First-principles data

Task: estimate the r2SCAN result for CsLaRh₄P₄ (P4/mmm, No. 123).
Answer: magnetic moment per atom 0.05 μB/atom

Task: estimate the PBEsol result for TiN on 2.75 nm HfO2 and 0.4 nm SiO2, cap plane with 1 Sc and 1 Y, oxygen plane with 3 vacant, contact plane with 4 vacant.
Answer: separation work 7.93 J m-2

Q: What does PBEsol give for Si: the Si(001) surface with 1 Ge, 4 O and 1 H added, and 1 Si removed, structure bca1a9?
A: The E − E_start is -5.03 eV.

Task: estimate the r2SCAN result for NdNi₂As₂ (I4/mmm, No. 139).
Answer: crystallographic density D_x 8.21 g/cm³, formation energy with respect to competing phases 23 meV/atom and Fermi-level density of states 0.37 per eV per atom

Q: What does HSE06 give for KNaSiO₃ (P2₁, No. 4)?
A: The calculated min. direct gap is 5.93 eV.

Q: What does r2SCAN give for Al on As-passivated 2-atomic-layer AlP on GaP(110)?
A: The electron barrier height is 1.36 eV.

Task: estimate the an optimally tuned hybrid (PBE-based) result for cubic perovskite potassium magnesium fluoride.
Answer: calculated smallest vertical gap minus fundamental gap at the optimally tuned hybrid level 0.29 eV, tuned short-range Hartree–Fock exchange fraction 46.5 % and quadratic spread of the Wannier function used to tune the functional 0.65 Å²

Q: What does r2SCAN+rVV10 give for Li₂EuTe₂ (P3̄m1, No. 164)?
A: The crystallographic density D_x is 5.07 g/cm³, the formation energy with respect to competing phases is 9 meV/atom and the E_coh is 3.62 eV/atom.

Task: estimate the r2SCAN result for Pt2Ga2Pb (P63/mmc).
Answer: formation energy per atom -0.52 eV/atom

Q: What does r2SCAN give for the (331) surface of Li2AuSn (F-43m)?
A: The γ_surf is 0.74 J m-2.

Task: estimate the optB86b-vdW result for PrTe2Se (Cmcm).
Answer: formation energy per atom -1.19 eV/atom

Task: estimate the r2SCAN result for the (001) surface of LaPd2Ga (Pnma).
Answer: work function 3.25 eV

Q: What does r2SCAN give for beta-niobium oxynitride?
A: The shear modulus μ is 124 GPa and the E is 321 GPa.

Task: estimate the r2SCAN result for sodium orthovanadate (Na₃VO₄) (Pnma, No. 62).
Answer: formation energy per atom -2.35 eV/atom
Experiment gives Na3VO4 (phase not stated) a formation enthalpy of -420 kcal/mol (298 K).

Task: estimate the r2SCAN+rVV10 result for RaBe3O4 (P1).
Answer: formation energy per atom -2.86 eV/atom

Q: What does learned potential, on a structure that it relaxed and DFT didn't give for the NiCuSb₂ (101̄0) surface (P3̄m1, No. 164)?
A: The ΔE_ads of C* (MLFF energy, MLFF-optimised geometry) is 4.11 eV, the E_ads(CH₃) from MLIP relaxation is 0.73 eV and the adsorption energy difference E_ads(C) − E_ads(CH₃) from MLIP relaxations is 3.37 eV.